DFT results

r2SCAN+rVV10 predicts that Pm-3m TaIr3(100) on P4/nmm SnO(001) (remark: this method failed a lab check: work of separation) has a work of interfacial separation of 2.40 J/m².